the gas-phase abstraction Mo(PhMe)2 + CH3 → Mo(cyclo[C(CH2)CHCHCHCHCH])(PhMe) + CH4 by ωB97X-D3(BJ) => q_Mo (Hirshfeld, product 1) 0.39 e, distance between the newly bonded C and H atoms in the second product 1.10 Å, MBO of the newly formed C–H bond in product 2 1.00, Hirshfeld (stockholder) charge on the second product's C atom -0.17 e